* Ta(110) on SiC(10−10) (4H structure): r2SCAN+rVV10 spacing 1.64 Å
* Sn(100) on a BaF2(111) substrate: r2SCAN+rVV10 spacing 2.50 Å
* Cu(001) on a BaF2(110) substrate: r2SCAN+rVV10 spacing 2.44 Å
* CuPd(110) on TiO2-ended SrTiO3(001) (cubic perovskite structure): r2SCAN+rVV10 spacing 2.11 Å
* Cu(001) on a corundum-type Al2O3(01−12) substrate: r2SCAN+rVV10 spacing 2.03 Å
* Co(0001) on Sr2TiO4(001) (K2NiF4 structure): r2SCAN+rVV10 spacing 2.46 Å
* Sb(0001) on GeO2(110) (rutile structure): r2SCAN+rVV10 spacing 2.48 Å
* Nb(110) on a WSi2(110) substrate: r2SCAN+rVV10 spacing 2.24 Å
* Hf(0001) on a NaCl(110) substrate: r2SCAN+rVV10 spacing 2.28 Å
* Pd(111) on a ZnF2(100) substrate: r2SCAN+rVV10 spacing 2.15 Å
* Nb(110) on a PtCoO2(01−12) substrate: r2SCAN+rVV10 spacing 1.63 Å
* Ce(111) on a PtCoO2(11−20) substrate: r2SCAN+rVV10 spacing 1.51 Å
* Pd(111) on a Ta3N5(110) substrate: r2SCAN+rVV10 spacing 1.80 Å
* Ir(111) on a diamond-type C(001) substrate: r2SCAN+rVV10 spacing 2.00 Å
* Ni(111) on IrO2(101) (rutile structure): r2SCAN+rVV10 spacing 1.45 Å
* Bi(0001) on a NaTaO3(001) substrate: r2SCAN+rVV10 spacing 2.68 Å